In-Ga-Zn oxide (amorphous, 1:3:2 metal atomic ratio), O atom (neighbours Ga at 1.86 Å (which has 3 O), Ga at 1.88 Å (4 O), Zn at 1.96 Å (4 O); 2.74 Å from the defect) at an O vacancy with one H 3.6 Å away (charge 0; as H on metal; the missing O was bonded to 1 Ga and 3 Zn; the metals nearest to the vacant site are Zn at 1.4 Å, Ga at 1.8 Å, Ga at 3.2 Å, Zn at 3.4 Å and Ga at 3.6 Å) by HSE06 on r²SCAN geometries (remark: a learned potential made the glass; this form is never the stable one in HSE06) => net s spin on the atom (in its PAW sphere) 0.006 electrons, net p spin on the atom (in its PAW sphere) 0.049 electrons
gallium zinc oxide (amorphous, 5 Ga per 1 Zn), O atom (bonded to 3 Ga at 1.85 to 1.89 Å), pristine structure from quench run 5 by r2SCAN (remark: such values missed their lab check; a learned potential made the glass) => quadrupole coupling C_Q of ¹⁷O 5.54 MHz, field-gradient asymmetry η 0.22
alpha-aluminum oxide in R-3c, interstitial nickel (Ni_i), total magnetization (μB): 0 for q = 0, 1 for q = -1 by HSE06 (remark: one charge is never the lowest (negative U); such values missed their lab check) => relaxation energy (charge 0, from the geometry of charge -1) 1.64 eV, Huang Rhys factor (charge 0, from the geometry of charge -1) 41, effective phonon energy (charge 0, along the 0/-1 configuration coordinate) 33 meV, effective phonon energy (charge -1, along the 0/-1 configuration coordinate) 35 meV, emission width at 0 K (hole capture at charge -1) 0.67 eV
N vacancy near the interface of SiO2 on Si3N4 (model 2), at a depth of 6.3 Å in amorphous Si3N4 from interface 2, 3-fold coordinated by Si by HSE06 (remark: one site in one model; the defect moves or rebonds away from this site) => net spin moment (charge state -2) 1 μB, shortest distance across the vacancy, Si-Si (charge state -2) 3.17 Å, largest Hirshfeld spin of one atom, on Si (charge state -2) 0.52 μB
Pd2Si in P-62m, Ag migration by the vacancy mechanism, on Pd's site, paired with a vacancy of Pd, rich limits set by the pure elements or spontaneous vacancies, ignoring other compounds by optB86b-vdW on r²SCAN geometries (remark: the same calculation in r2SCAN missed its lab check; diffusion in real samples may be far faster) => activation energy of diffusion with equilibrium vacancies (Pd-rich) 2.92 eV, activation energy of diffusion with equilibrium vacancies (Si-rich) 1.91 eV
FE PbZr0.5Ti0.5O3 (tetragonal, P4mm, (001) orientation) contacted on both sides by TiN(001) electrodes shorted together, 16 cation planes thick, ending in (Zr,Ti)O2 below and PbO above, ordered alloy, rock-salt TiN strained to fit the film, abrupt single-domain model, polarized away from the top interface, planes counted from the interface that the polarization points away from by r²SCAN+rVV10 (remark: not checked against measurements; the electrode is strained by up to 5.5%) => density of states at the Fermi level in cation plane 7 0.0051 per eV per cation, density of states at the Fermi level in cation plane 8 0.14 per eV per cation, density of states at the Fermi level in cation plane 9 0.0078 per eV per cation, density of states at the Fermi level in cation plane 10 0.22 per eV per cation, density of states at the Fermi level in cation plane 11 0.015 per eV per cation, density of states at the Fermi level in cation plane 12 0.40 per eV per cation
HfO2 in Pca21, C on O's site next to Mg on Hf's site, charge +4, at a 4-fold site of O, C1 symmetry, local vibrational mode: the 2nd highest of 4 by r2SCAN => share of the mode's kinetic energy (on the defect's C) 0.73, share of the mode's kinetic energy (on an O 1.30 Å from the defect's C, the higher in share of 2 such) 0.13, share of the mode's kinetic energy (on an O 1.30 Å from the defect's C, the lower in share of 2 such) 0.12
reaction 2 Ni(iPr-amd)2(g) + 7 AlI3(g) + 13/2 H2(g) → Ni2Al3(s) + 4 Al(iPr-amd)I2(g) + 13 HI(g), iPr-amd: N,N'-diisopropylacetamidinate by RPBE//rev-vdW-DF2 (remark: this method missed its lab check, putting depositions too far uphill) => electronic reaction energy -0.53 eV, reaction free energy with each gas at 1 bar (200 °C) -1.68 eV, reaction free energy with each gas at 1 bar (300 °C) -1.88 eV, reaction free energy with each gas at 1 bar (400 °C) -2.08 eV
wurtzite-type GaN with lithium substituted on 8.33% and zirconium on 16.7% of the cation sites, 0 GPa, one Ga36Zr8Li4N48 quasirandom supercell, spatially uniform +P to −P switching through P6_3/mmc by r²SCAN+rVV10 (remark: not checked against measurements) => switching barrier 261.6 meV per formula unit, energy of the reversed state relative to the start, with the dopants left in place 3.0 meV per formula unit, spontaneous polarization (half the charge switched along c) 121.6 μC/cm²
excess Sn atom in non-crystalline Zr2Al2O7, +4 charge state, Fermi level at the middle of the gap, averaged over supercells using the most stable site in each by r²SCAN+rVV10 on r²SCAN geometries (remark: not checked against measurements; a learned potential made the glass) => solution energy (against bulk Sn) 1.14 eV, solution energy (against a free Sn atom) -2.24 eV
CH(ads) → C(ads) + H(ads) on Rh(100) by optB88-vdW//rev-vdW-DF2 (remark: not checked against measurements) => reaction energy (each species adsorbed separately) -0.14 eV
V_O in a-In-Ga-O (In:Ga = 2:1), simulation cell of 180 atoms, sample ID 3 by HSE06 (relaxed in HSE06) + transition-state theory with r²SCAN prefactors (remark: a learned potential made the glass; not checked against measurements) => log10 of the diffusivity's Arrhenius prefactor in cm²/s (charge +2, 100 to 400 °C) 0.1
a 2-atom Fe cluster on bare Si(100), with buckled dimers (p(2×2)), lowest heaped or upright form by r²SCAN+rVV10 (remark: an atom lies within the surface) => shortest Fe-Fe distance within the cluster 2.36 Å, shortest distance to a surface Si atom 2.26 Å, net Bader charge on the cluster 0.55 e, net Hirshfeld spin moment on the cluster 5.0 μB, adhesion energy against the free cluster frozen in this shape (positive if bound) 5.50 eV
gas-phase dissociative ionization e⁻ + GaH(NMe2) → GaH + NMe2⁺ (rearranged) + 2 e⁻ by PBE0-D3(BJ)//ωB97X-D3(BJ) (remark: not checked against measurements) => thermochemical threshold energy at 0 K 7.51 eV
an extra Rh atom in densified amorphous SiO2, Fermi level at mid-gap by DD-PBE0 on r²SCAN geometries (remark: not checked against measurements; the glass is a bond-switching model) => most stable charge state 1 e
near-interface Ge DB (three O back bonds) in nitrided GeO2 on Ge(001), 5.1 Å into the amorphous GeO2 from interface 1, total charge 0, reaction: Ge• + HF → Ge-F + H by r²SCAN+rVV10 (remark: one path at one site in one model; the released atom ends up bonded, not free; not checked against measurements) => forward barrier 1.61 eV, reverse barrier 1.68 eV, reaction energy (final less initial state) -0.07 eV